Computed values

bare NiSi(010) slab cut from the Pnma cell with b as its shortest edge, reaction MoCl5 → MoCl4* + Cl* at a full inhibitor layer of butanethiol (bound by BuSH → C4H9S* + H*; 4.4 per nm²), less one molecule per cell,, 1.13 nm² cell, gas at 10 Pa
functional: transition-state theory on optB88-vdW//r2SCAN+rVV10
remark: not checked against measurements; an unconfirmed saddle; the reference layer relaxed to a lower form; the slab has a lower form; with estimated vibrations
Arrhenius activation energy of the surface reaction starting from the adsorbed state at 400 °C: 0.22 eV
log10(k/s⁻¹) from the adsorbed state at 400 °C: 11.6
log kb (base 10, backward reaction, s⁻¹) at 400 °C: 12.5
log10 of the forward turnover frequency in s⁻¹ at 400 °C, neglecting the reverse reaction: 4.1

clean ruthenium (0001) surface, reaction [C8H17S]* + HfCl4 → Cl* + [C8H17S]HfCl3 at a full inhibitor layer of 1-octanethiol (bound by OctSH → C8H17S* + ½ H2; 5.7 per nm²), 1.57 nm² cell, gas at 10 Pa
functional: transition-state theory on optB88-vdW//r2SCAN+rVV10
remark: not checked against measurements; from a constrained structure, not a true saddle; the top may be a constrained point on the way into the layer; with estimated vibrations
Arrhenius activation energy of the surface reaction starting from the adsorbed state at 250 °C: 3.16 eV
log10(k/s⁻¹) from the adsorbed state at 250 °C: -18.1
log10 of the reactive uptake coefficient at 250 °C: -31.7

clean iridium (111) surface, reaction MoCl5 → MoCl4* + Cl* at a full inhibitor layer of (dimethylamino)trimethylsilane (bound by SiMe3(NMe2) → SiC5H14N* + ½ H2; 1.9 per nm²), less one molecule per cell,, 1.59 nm² cell, gas at 10 Pa
functional: transition-state theory on r2SCAN+rVV10
remark: not checked against measurements; with estimated vibrations
Arrhenius activation energy of the surface reaction starting from the adsorbed state at 400 °C: 0.28 eV
log10 A (s⁻¹), reaction from the adsorbed state, 400 °C: 13.2
log10(k/s⁻¹) from the adsorbed state at 400 °C: 11.1
log kb (base 10, backward reaction, s⁻¹) at 400 °C: 9.5
log10 of the forward turnover frequency in s⁻¹ at 400 °C, neglecting the reverse reaction: 4.1

amorphous Al2O3 with 7.2 OH per 100 Å² of surface, reaction O-H* + InCp → O-In* + CpH (InCp = (cyclopentadienyl)indium) at a full inhibitor layer of aniline (bound by aniline + OH* → C6H6N* + H2O; 4.5 per nm²), 1.11 nm² cell, gas at 10 Pa
functional: transition-state theory on rev-vdW-DF2//r2SCAN+rVV10
remark: not checked against measurements; one patch of a glass that a learned potential made; the slab has a lower form; with estimated vibrations
Arrhenius activation energy of the surface reaction starting from the adsorbed state at 250 °C: 2.01 eV
log10(k/s⁻¹) from the adsorbed state at 250 °C: -6.8
log kb (base 10, backward reaction, s⁻¹) at 250 °C: -2.3
log10 of the reactive uptake coefficient at 250 °C: -21.2

amorphous SiO2 with 4.1 OH per 100 Å² of surface, reaction O-H* + Si(NCO)4 → O-Si(NCO)3* + HNCO at a full inhibitor layer of (dimethylamino)trimethylsilane (bound by SiMe3(NMe2) + H* → SiC3H9* + C2H7N; 2.8 per nm²), less one molecule per cell,, 1.45 nm² cell, gas at 10 Pa
functional: transition-state theory on rev-vdW-DF2//r2SCAN+rVV10
remark: not checked against measurements; one patch of a glass that a learned potential made; the slab has a lower form; with estimated vibrations
Arrhenius activation energy of the surface reaction starting from the adsorbed state at 250 °C: 1.44 eV
log10(k/s⁻¹) from the adsorbed state at 250 °C: -2.8
log kb (base 10, backward reaction, s⁻¹) at 250 °C: -0.6
log10 of the reactive uptake coefficient at 250 °C: -14.5

bare TiN(100), reaction MoO2Cl2 → MoO2Cl* + Cl* at a full inhibitor layer of p-toluidine (bound by toluidine → C7H8N* + ½ H2; 5.6 per nm²), 1.78 nm² cell, gas at 10 Pa
functional: transition-state theory on rev-vdW-DF2//r2SCAN+rVV10
remark: not checked against measurements; from a constrained structure, not a true saddle; the inhibitors move aside, over an unknown barrier; with estimated vibrations
Arrhenius activation energy of the surface reaction starting from the adsorbed state at 400 °C: 4.27 eV
log10(k/s⁻¹) from the adsorbed state at 400 °C: -21.4
log10 of the reactive uptake coefficient at 400 °C: -35.7

hydroxylated monoclinic ZrO2 (-111) surface with a bridging OH density of 4.5 nm⁻², reaction Mo(cht)(CO)3 → Mo(cht)(CO)2* + CO (Mo(cht)(CO)3 = tricarbonyl(cycloheptatriene)molybdenum), 1.33 nm² cell, gas at 10 Pa
functional: transition-state theory on optB88-vdW//r2SCAN+rVV10
remark: r2SCAN+rVV10 missed its lab check on sticking probabilities; a lower, reacted state exists; includes a rearrangement of the surface; the saddle may be that of another motion; with estimated vibrations
Arrhenius activation energy of the surface reaction starting from the adsorbed state at 250 °C: 1.84 eV
log10(k/s⁻¹) from the adsorbed state at 250 °C: -5.1

H/Si(100)-(2×1) at one H per dimer atom, reaction Si-H* + NiCp2 → Si-Ni(C5H5)* + CpH (NiCp2 = bis(cyclopentadienyl)nickel), 1.18 nm² cell, gas at 10 Pa
functional: transition-state theory on rev-vdW-DF2//r2SCAN+rVV10
remark: this method missed its lab check on sticking probabilities; a spin crossing wasn't calculated; its electronic state is in doubt
Arrhenius activation energy of the surface reaction starting from the adsorbed state at 250 °C: 0.72 eV
log10(k/s⁻¹) from the adsorbed state at 250 °C: 4.4
log kb (base 10, backward reaction, s⁻¹) at 250 °C: 7.6
log10 of the reactive uptake coefficient at 250 °C: -8.1

amorphous WO3 surface bearing 4.1 OH groups per square nanometer, a model of the native oxide on W metal, reaction Ru(PhEt)(Et-chd) → Ru(PhEt)* + Et-chd (Ru(PhEt)(Et-chd) = (1-ethyl-1,4-cyclohexadiene)(ethylbenzene)ruthenium), 1.46 nm² cell, gas at 10 Pa
functional: transition-state theory on optB88-vdW//r2SCAN+rVV10
remark: r2SCAN+rVV10 missed its lab check on sticking probabilities; a lower path may exist; an electron probably moves on adsorption; an upper limit; crowded by its periodic images; from a constrained structure, not a true saddle; one patch of a glass that a learned potential made; the adsorbed molecule is an ion; with estimated vibrations
Arrhenius activation energy of the surface reaction starting from the adsorbed state at 250 °C: 0.97 eV
log10(k/s⁻¹) from the adsorbed state at 250 °C: 3.0

native cobalt oxide, modelled as wurtzite CoO(0001) with 5.7 bridging OH/nm², reaction [C4H9O3P]H* + HfCl4 → [C4H9O3P]HfCl3* + HCl at a full inhibitor layer of butylphosphonic acid (bound by BuPO3H2 → PC4H10O3* + H*; 2.8 per nm²), 1.40 nm² cell, gas at 10 Pa
functional: transition-state theory on HSE06-D3(BJ)//r2SCAN+rVV10
remark: not checked against measurements; from a constrained structure, not a true saddle; the rate leaves out the wait in a deeper state, so may be far too fast; the top is only an upper limit; the top may be a constrained point on the way into the layer; with estimated vibrations
Arrhenius activation energy of the surface reaction starting from the adsorbed state at 250 °C: 0.82 eV
log10 of the reactive uptake coefficient at 250 °C: 0.0

clean tungsten (110) surface, reaction Ta(NtBu)(NMe2)3 → C10H26N4Ta* + H* (by C-H scission; Ta(NtBu)(NMe2)3 = (tert-butylimido)tris(dimethylamido)tantalum) at a full inhibitor layer of aniline (bound by aniline → C6H6N* + ½ H2; 2.7 per nm²), 1.48 nm² cell, gas at 10 Pa
functional: transition-state theory on r2SCAN+rVV10
remark: not checked against measurements; an unconfirmed saddle; the inhibitors move aside, over an unknown barrier; with estimated vibrations
Arrhenius activation energy of the surface reaction starting from the adsorbed state at 250 °C: 0.99 eV
log10 A (s⁻¹), reaction from the adsorbed state, 250 °C: 9.1
log10(k/s⁻¹) from the adsorbed state at 250 °C: -0.4
log10 of the reactive uptake coefficient at 250 °C: -11.4

bare TaN(100) (cubic, distorted), reaction [C2H5O]* + Hf(NMe2)4 → NMe2* + [C2H5O]Hf(NMe2)3 (Hf(NMe2)4 = tetrakis(dimethylamido)hafnium) at a full inhibitor layer of ethanol (bound by EtOH → C2H5O* + ½ H2; 7.8 per nm²), 1.54 nm² cell, gas at 10 Pa
functional: transition-state theory on r2SCAN+rVV10
remark: not checked against measurements; a structure isn't fully relaxed; a surface atom is drawn up, over an unknown barrier; from a constrained structure, not a true saddle; its electronic state is in doubt; the ideal slab's distortion is peculiar to this cell; with estimated vibrations
Arrhenius activation energy of the surface reaction starting from the adsorbed state at 250 °C: 3.94 eV
log10 A (s⁻¹), reaction from the adsorbed state, 250 °C: 6.6
log10(k/s⁻¹) from the adsorbed state at 250 °C: -31.4
log10 of the reactive uptake coefficient at 250 °C: -46.0

Mo(110) with a (2×1) overlayer of 0.5 ML O in threefold hollow sites, reaction HfCl4 → HfCl3* + Cl* at a full inhibitor layer of aniline (bound by aniline → C6H6N* + ½ H2; 3.9 per nm²), less one molecule per cell,, 1.82 nm² cell, gas at 10 Pa
functional: transition-state theory on r2SCAN+rVV10
remark: not checked against measurements; from a constrained structure, not a true saddle; the top may be a constrained point on the way into the layer; with estimated vibrations
Arrhenius activation energy of the surface reaction starting from the adsorbed state at 250 °C: 0.54 eV
log10 A (s⁻¹), reaction from the adsorbed state, 250 °C: 12.1
log10(k/s⁻¹) from the adsorbed state at 250 °C: 6.9
log kb (base 10, backward reaction, s⁻¹) at 250 °C: 2.3
log10 of the forward turnover frequency in s⁻¹ at 250 °C, neglecting the reverse reaction: -0.1

amorphous Ta2O5 with an OH density of 4.7 per nm², holding the product of O-H* + MoO2Br2 → O-MoO2Br* + HBr, reaction MoO2Br* + H2 → MoHO2* + HBr, 1.27 nm² cell, gas at 10 Pa
functional: transition-state theory on rev-vdW-DF2//r2SCAN+rVV10
remark: not checked against measurements; one patch of a glass that a learned potential made; the adsorbed and transition states count from slightly different forms of the surface; the precursor's own reaction is doubtful; the slab has a lower form
Arrhenius activation energy of the surface reaction starting from the adsorbed state at 250 °C: 1.48 eV
log10(k/s⁻¹) from the adsorbed state at 250 °C: -4.4

amorphous HfO2 with 6.7 OH per nm², reaction O-H* + GeCl4 → O-GeCl3* + HCl, 1.19 nm² cell, gas at 10 Pa
functional: transition-state theory on rev-vdW-DF2//r2SCAN+rVV10
remark: this method missed its lab check on sticking probabilities; a higher saddle may lie on the way; one patch of a glass that a learned potential made; the saddle may be that of another motion
Arrhenius activation energy of the surface reaction starting from the adsorbed state at 250 °C: 0.44 eV
log10(k/s⁻¹) from the adsorbed state at 250 °C: 10.4
log10 of the reactive uptake coefficient at 250 °C: -0.1

clean copper (100) surface, reaction Ru(EtCp)2 → C14H17Ru* + H* (by C-H scission; Ru(EtCp)2 = bis(ethylcyclopentadienyl)ruthenium) at a full inhibitor layer of aniline (bound by aniline → C6H6N* + ½ H2; 3.9 per nm²), 1.01 nm² cell, gas at 10 Pa
functional: transition-state theory on optB88-vdW//r2SCAN+rVV10
remark: not checked against measurements; crowded by its periodic images; with estimated vibrations
Arrhenius activation energy of the surface reaction starting from the adsorbed state at 250 °C: 2.75 eV
log10(k/s⁻¹) from the adsorbed state at 250 °C: -12.8